Simulation summary

HSE06 hybrid DFT gives hexagonal WC (uniaxial strain ∥ [112̄0]: -1.5%) an average DOS within approximately ±0.2 eV of the Fermi level of 0.086 states/eV per atom, a strain energy E_s of 5.216 meV/atom and a uniaxial stress (tension positive) of -11.15 GPa.
DFT (PBEsol) gives the Cr-Pt-In compound CrPt₆In (space group P4/mmm, #123) a heat of formation of -0.30 eV atom⁻¹.